DFT results

formula, space group, method, average volume per atom [Å3/atom]
Ti3Os2Zn, P-3m1, r2SCAN, 14.8
trigonal Mg2B, P-3m1, PBEsol, 15.8
monoclinic ordered BeSnAs1.5P0.5, C2, r²SCAN+rVV10, 21.4
orthorhombic Sc5Bi2, Pnma, PBEsol, 24.7
orthorhombic Au4HgIn3, Pmm2, r²SCAN+rVV10, 20.6
hexagonal Cu3Ga, P63/mmc, revTPSS, 11.9
monoclinic TbOF, P21/c, r²SCAN+rVV10, 14.2
Pd2CuSi4, R-3m, r2SCAN, 15.1
monoclinic ZrNb5C5, C2/m, r2SCAN, 12.4
orthorhombic BaCu3Ga2, Cmcm, r2SCAN, 18.4
monoclinic Ho(SH)S, P21/m, r2SCAN, 18.8
monoclinic RbAuS3, C2/c, r²SCAN+rVV10, 26.8